* AgZnInTe3 in Cm: MACE-MPA-0 (machine-learned potential) Hill-averaged shear modulus GH 13.75 GPa, Young's modulus (Voigt–Reuss–Hill average) 36.86 GPa, Voigt-Reuss-Hill Poisson ratio ν_VRH 0.340, longitudinal sound speed in the polycrystalline material 3.183 km s⁻¹, S-wave velocity of the polycrystalline material 1.568 km s⁻¹, Debye temperature from elastic wave velocities 163.1 K
* Cd3MgO (cadmium magnesium oxide) in #221: MACE-MPA-0 (machine-learned potential) Hill-averaged shear modulus GH 80.55 GPa, Young's modulus (Voigt–Reuss–Hill average) 208.9 GPa, elastic stiffness coefficient c11 386.9 GPa, elastic stiffness coefficient c12 63.89 GPa, elastic stiffness coefficient c44 48.52 GPa, Voigt-Reuss-Hill Poisson ratio ν_VRH 0.297
* Te2I in C2/m: rev-vdW-DF2 Hill-averaged shear modulus GH 8.13 GPa, Young's modulus (Voigt–Reuss–Hill average) 21.34 GPa, Voigt-Reuss-Hill Poisson ratio ν_VRH 0.313
* Ta-W compound TaW7 in #71: PET-MAD-S 1.6 (machine-learned potential) Hill-averaged shear modulus GH 115.9 GPa, Young's modulus (Voigt–Reuss–Hill average) 296.0 GPa, Voigt-Reuss-Hill Poisson ratio ν_VRH 0.278, longitudinal sound speed in the polycrystalline material 4.467 km s⁻¹, S-wave velocity of the polycrystalline material 2.479 km s⁻¹, Debye temperature from elastic wave velocities 325.2 K
* ordered In0.25Sc0.75N in #160: PET-OMAD-S (machine-learned potential) Hill-averaged shear modulus GH 46.52 GPa, Young's modulus (Voigt–Reuss–Hill average) 125.7 GPa, elastic stiffness coefficient c11 218.3 GPa, elastic stiffness coefficient c12 109.7 GPa, elastic stiffness coefficient c13 94.32 GPa, elastic stiffness coefficient c33 226.1 GPa
* GdCoGe3 (gadolinium cobalt germanide) in #107: PET-OMat-S (machine-learned potential) Hill-averaged shear modulus GH 39.85 GPa, Young's modulus (Voigt–Reuss–Hill average) 105.0 GPa, elastic stiffness coefficient c11 149.6 GPa, elastic stiffness coefficient c12 74.91 GPa, elastic stiffness coefficient c13 64.35 GPa, elastic stiffness coefficient c33 158.1 GPa
* Pd-Co-In compound PdCoIn4 in #123: PET-OMat-S (machine-learned potential) Hill-averaged shear modulus GH 19.54 GPa, Young's modulus (Voigt–Reuss–Hill average) 54.12 GPa, elastic stiffness coefficient c11 107.6 GPa, elastic stiffness coefficient c12 65.81 GPa, elastic stiffness coefficient c13 65.85 GPa, elastic stiffness coefficient c33 95.06 GPa
* IrNTe in #14: PBEsol Hill-averaged shear modulus GH 101.6 GPa, Young's modulus (Voigt–Reuss–Hill average) 260.5 GPa, Voigt-Reuss-Hill Poisson ratio ν_VRH 0.282, longitudinal sound speed in the polycrystalline material 5.264 km s⁻¹, S-wave velocity of the polycrystalline material 2.900 km s⁻¹, Debye temperature from elastic wave velocities 387.6 K
* AlSe (aluminum selenide) in #186: PET-OMat-S+D3(BJ) (machine-learned potential) Hill-averaged shear modulus GH 17.98 GPa, Young's modulus (Voigt–Reuss–Hill average) 44.56 GPa, elastic stiffness coefficient c11 89.03 GPa, elastic stiffness coefficient c12 25.55 GPa, elastic stiffness coefficient c13 8.60 GPa, elastic stiffness coefficient c33 31.60 GPa
* Al2CuAgO4 (aluminum copper silver oxide) in #187: MACE-MPA-0 (machine-learned potential) Hill-averaged shear modulus GH 72.21 GPa, Young's modulus (Voigt–Reuss–Hill average) 188.9 GPa, elastic stiffness coefficient c11 278.9 GPa, elastic stiffness coefficient c12 88.02 GPa, elastic stiffness coefficient c13 77.45 GPa, elastic stiffness coefficient c33 463.4 GPa
* Cs2Hg2S3 (cesium mercury sulfide) in #12: PET-OMAD-S (machine-learned potential) Hill-averaged shear modulus GH 10.09 GPa, Young's modulus (Voigt–Reuss–Hill average) 26.34 GPa, Voigt-Reuss-Hill Poisson ratio ν_VRH 0.306, longitudinal sound speed in the polycrystalline material 2.482 km s⁻¹, S-wave velocity of the polycrystalline material 1.313 km s⁻¹, Debye temperature from elastic wave velocities 139.2 K
* ordered Si0.5Ge0.5 in #186: MACE-MPA-0 (machine-learned potential) Hill-averaged shear modulus GH 43.90 GPa, Young's modulus (Voigt–Reuss–Hill average) 110.3 GPa, elastic stiffness coefficient c11 136.9 GPa, elastic stiffness coefficient c12 51.32 GPa, elastic stiffness coefficient c13 37.48 GPa, elastic stiffness coefficient c33 153.8 GPa
* Ta-Ru-Fe-In compound TaRuFeIn in #216: r2SCAN Hill-averaged shear modulus GH 119.4 GPa, Young's modulus (Voigt–Reuss–Hill average) 304.9 GPa, elastic stiffness coefficient c11 374.4 GPa, elastic stiffness coefficient c12 154.6 GPa, elastic stiffness coefficient c44 126.2 GPa, Voigt-Reuss-Hill Poisson ratio ν_VRH 0.277
* Cs2CeBr6 (cesium cerium bromide) in #164: PBEsol Hill-averaged shear modulus GH 5.39 GPa, Young's modulus (Voigt–Reuss–Hill average) 14.06 GPa, elastic stiffness coefficient c11 23.38 GPa, elastic stiffness coefficient c12 8.90 GPa, elastic stiffness coefficient c13 6.36 GPa
* Zr2SnC (zirconium tin carbide) in #194, on the lattice of Zr2GeC: MACE-MPA-0 (machine-learned potential) Hill-averaged shear modulus GH 107.4 GPa, Young's modulus (Voigt–Reuss–Hill average) 281.4 GPa, elastic stiffness coefficient c11 348.0 GPa, elastic stiffness coefficient c12 174.4 GPa, elastic stiffness coefficient c13 194.3 GPa, elastic stiffness coefficient c33 411.9 GPa; vs experiment: unstrained Zr2SnC (211 MAX phase, P63/mmc): Young's modulus = 178 GPa
* F4K2O2Te in #87: PBEsol Hill-averaged shear modulus GH 8.45 GPa, Young's modulus (Voigt–Reuss–Hill average) 22.20 GPa, elastic stiffness coefficient c44 7.82 GPa, S-wave velocity of the polycrystalline material 1.553 km s⁻¹, Debye temperature from elastic wave velocities 203.2 K
* V-Ru compound V3Ru2 in #123: SevenNet-0 (machine-learned potential) Hill-averaged shear modulus GH 57.27 GPa, Young's modulus (Voigt–Reuss–Hill average) 158.3 GPa, elastic stiffness coefficient c11 304.5 GPa, elastic stiffness coefficient c12 195.3 GPa, elastic stiffness coefficient c13 191.7 GPa, elastic stiffness coefficient c33 257.4 GPa
* ErPdO2 in R-3m: SevenNet-0 (machine-learned potential) Hill-averaged shear modulus GH 26.24 GPa, Young's modulus (Voigt–Reuss–Hill average) 73.25 GPa, elastic stiffness coefficient c11 146.2 GPa, elastic stiffness coefficient c12 73.17 GPa, elastic stiffness coefficient c13 102.3 GPa, elastic stiffness coefficient c33 274.7 GPa
* Pb7SnSe8 (lead tin selenide) in #225: r2SCAN Hill-averaged shear modulus GH 29.82 GPa, Young's modulus (Voigt–Reuss–Hill average) 75.05 GPa, elastic stiffness coefficient c11 129.0 GPa, elastic stiffness coefficient c12 13.14 GPa, elastic stiffness coefficient c44 18.47 GPa
* Mo-Ru-Co compound MoRu2Co in #25: SevenNet-l3i5 (machine-learned potential) Hill-averaged shear modulus GH 76.12 GPa, Young's modulus (Voigt–Reuss–Hill average) 208.6 GPa, Voigt-Reuss-Hill Poisson ratio ν_VRH 0.370, longitudinal sound speed in the polycrystalline material 5.809 km s⁻¹, S-wave velocity of the polycrystalline material 2.640 km s⁻¹, Debye temperature from elastic wave velocities 371.5 K
* C3Sb2Ta5 in #166: PET-OMat-S (machine-learned potential) Hill-averaged shear modulus GH 78.59 GPa, Young's modulus (Voigt–Reuss–Hill average) 207.9 GPa, elastic stiffness coefficient c11 291.6 GPa, elastic stiffness coefficient c12 121.2 GPa, elastic stiffness coefficient c13 161.1 GPa, elastic stiffness coefficient c33 289.3 GPa
* TlGaF6 in R-3: SevenNet-l3i5 (machine-learned potential) Hill-averaged shear modulus GH 23.80 GPa, Young's modulus (Voigt–Reuss–Hill average) 55.37 GPa, elastic stiffness coefficient c11 51.99 GPa, elastic stiffness coefficient c12 -2.63 GPa, elastic stiffness coefficient c13 25.35 GPa, elastic stiffness coefficient c33 71.34 GPa
* Mo-Au-Ni compound MoAu3Ni in #15: EAM (force field) Hill-averaged shear modulus GH 26.70 GPa, Young's modulus (Voigt–Reuss–Hill average) 75.67 GPa, Voigt-Reuss-Hill Poisson ratio ν_VRH 0.417, longitudinal sound speed in the polycrystalline material 3.479 km s⁻¹, S-wave velocity of the polycrystalline material 1.314 km s⁻¹, Debye temperature from elastic wave velocities 176.1 K
* Fe-Co-Rh compound FeCo2Rh in #25: PET-OMat-S (machine-learned potential) (remark: not the ground state) Hill-averaged shear modulus GH 65.69 GPa, Young's modulus (Voigt–Reuss–Hill average) 172.4 GPa, ΔE relative to I-4m2 4.18 meV per atom, Voigt-Reuss-Hill Poisson ratio ν_VRH 0.312, longitudinal sound speed in the polycrystalline material 5.028 km s⁻¹, S-wave velocity of the polycrystalline material 2.628 km s⁻¹
* Zr4Se2TeS5 in Cm: rVV10 Hill-averaged shear modulus GH 21.14 GPa, Young's modulus (Voigt–Reuss–Hill average) 52.48 GPa, Voigt-Reuss-Hill Poisson ratio ν_VRH 0.241
* Cd2GeSe4 in #39: MACE-MPA-0 (machine-learned potential) Hill-averaged shear modulus GH 11.55 GPa, Young's modulus (Voigt–Reuss–Hill average) 29.98 GPa, max. Γ phonon freq. (computed cell) 248.9 cm-1, total-energy difference E − E(ordered I-42m) 61.29 meV per atom, Voigt-Reuss-Hill Poisson ratio ν_VRH 0.298, longitudinal sound speed in the polycrystalline material 2.811 km s⁻¹
* Ni-Pt-Sn compound Ni7PtSn8 in #164: SevenNet-0 (machine-learned potential) Hill-averaged shear modulus GH 23.75 GPa, Young's modulus (Voigt–Reuss–Hill average) 66.33 GPa, elastic stiffness coefficient c11 127.9 GPa, elastic stiffness coefficient c12 101.2 GPa, elastic stiffness coefficient c13 85.21 GPa, elastic stiffness coefficient c33 162.2 GPa
* Rh-Ag-Cu compound Rh4AgCu in #38: PET-OMat-S (machine-learned potential) Hill-averaged shear modulus GH 71.43 GPa, Young's modulus (Voigt–Reuss–Hill average) 190.2 GPa, Voigt-Reuss-Hill Poisson ratio ν_VRH 0.331, longitudinal sound speed in the polycrystalline material 5.017 km s⁻¹, S-wave velocity of the polycrystalline material 2.521 km s⁻¹, Debye temperature from elastic wave velocities 346.3 K
* GeSbSn in #164: PET-MAD-S 1.6 (machine-learned potential) Hill-averaged shear modulus GH 6.20 GPa, Young's modulus (Voigt–Reuss–Hill average) 16.81 GPa, elastic stiffness coefficient c11 52.72 GPa, elastic stiffness coefficient c12 14.52 GPa, elastic stiffness coefficient c13 6.12 GPa, elastic stiffness coefficient c33 26.61 GPa
* Co7Pd in Imm2: EAM (force field) Hill-averaged shear modulus GH 59.32 GPa, Young's modulus (Voigt–Reuss–Hill average) 160.8 GPa, Voigt-Reuss-Hill Poisson ratio ν_VRH 0.355, longitudinal sound speed in the polycrystalline material 5.351 km s⁻¹, S-wave velocity of the polycrystalline material 2.536 km s⁻¹, Debye temperature from elastic wave velocities 374.4 K
* W-Mn-Al compound WMn4Al in #216: r2SCAN (remark: doubtful) Hill-averaged shear modulus GH 66.93 GPa, Young's modulus (Voigt–Reuss–Hill average) 182.6 GPa, elastic stiffness coefficient c11 366.8 GPa, elastic stiffness coefficient c12 152.4 GPa, elastic stiffness coefficient c44 48.37 GPa, maximum spin magnetic moment on a single atom 1.526 μB
* BaGe2PdSi in #107: PET-OMAD-S (machine-learned potential) Hill-averaged shear modulus GH 41.35 GPa, Young's modulus (Voigt–Reuss–Hill average) 105.2 GPa, elastic stiffness coefficient c11 120.6 GPa, elastic stiffness coefficient c12 56.30 GPa, elastic stiffness coefficient c13 53.74 GPa, elastic stiffness coefficient c33 123.8 GPa